[r2SCANh] GaSiO₃ (C2/c, #15): formation enthalpy = -2.49 eV per atom